W4Ir3RhNi16 in #215 was studied in MACE-MPA-0 (machine-learned potential), where its B_0 equals 314 GPa.
Within HSE06 hybrid DFT, Pu2Ni2Sn in #127 (remark: not the ground state) is found to have a net magnetic moment μ of 2.04 μB/atom.
A neutral platinum-on-zinc antisite in ScPt2Zn in #139 (32-atom simulation cell, with respect to the elemental phases) was studied in r2SCAN+rVV10, where its formation energy E_f equals -0.16 eV.
Within GGA-PBEsol, Ta5Pd in #65 is found to have an electronic DOS in a window of about ±0.2 eV centered on the Fermi energy of 0.859 states/eV per atom.
Within r2SCAN meta-GGA, an yttrium atom occupying a lanthanum lattice site in LaZnAl in #129 (dopant: Y, 25%) is found to have a unit-cell edge length a of 4.258 Å, an average of the 9 shortest interatomic distances from the doping site of 3.168 Å and a volumetric strain based on volume per atom of -3.498 %.
Within GGA-PBEsol, the (010) surface of Sr3Al2Sn4 in C2/m (6.8 Å film) is found to have an electronic DOS in a window of about ±0.2 eV centered on the Fermi energy of 0.443 states/eV per atom.
A neutral Hf vacancy (next to 4 Ge) in Hf3Ge in P1 (32-atom cell) was studied in r2SCAN+SOC, where its electronic DOS in a window of about ±0.4 eV centered on the Fermi energy equals 0.840 states/eV per atom.
Within HSE06 hybrid DFT, an arsenic atom occupying a silicon lattice site (site 4 of 4) in CoPd3Si4 in #6 (1 out of 16) is found to have an electronic DOS in a window of about ±0.4 eV centered on the Fermi energy of 0.213 states/eV per atom.
A tantalum atom occupying a hafnium lattice site in MnHfF6 in #148 (1 out of 4) was studied in DD-r2SCANH, where its computed gap between the highest occupied and lowest unoccupied levels equals 5.758 eV, its net spin magnetic moment per cell equals 21 μ_B and its highest spin moment of any atom equals 4.534 μ_B.
A neutral La-on-Hf antisite in LaHfRh2 in P4/mmm (32-atom cell) was studied in HSE06 hybrid DFT, where its electronic DOS in a window of about ±0.4 eV centered on the Fermi energy equals 0.626 states/eV per atom.
Within r2SCAN meta-GGA, Y3Rh2PdIn3 in #189 is found to have an electronic DOS in a window of about ±0.2 eV centered on the Fermi energy of 0.637 states/eV per atom.
a Ta2AlC MAX phase(10-10) slab in #194 (slab thickness = 8.0 Å) was studied in HSE06 hybrid DFT, where its electronic DOS in a window of about ±0.2 eV centered on the Fermi energy equals 0.400 states/eV per atom.
A bromine atom occupying a sulfur lattice site in HfZrCS in #164 (1 out of 8) was studied in HSE06 hybrid DFT, where its electronic DOS in a window of about ±0.4 eV centered on the Fermi energy equals 0.213 states/eV per atom.
Within r2SCAN meta-GGA, an YTi6Sn4(10-11) slab in #166 (slab thickness = 14.5 Å) is found to have an electronic DOS in a window of about ±0.2 eV centered on the Fermi energy of 1.112 states/eV per atom.
Sn2Si3C2Ge3 in #119 was studied in DFT-LDA, where its electronic DOS in a window of about ±0.2 eV centered on the Fermi energy equals 0.097 states/eV per atom.
Within HSE06 hybrid DFT, a KRuO3(010) slab in #14 (slab thickness = 8.2 Å) is found to have a CBM depth below vacuum of 3.15 eV.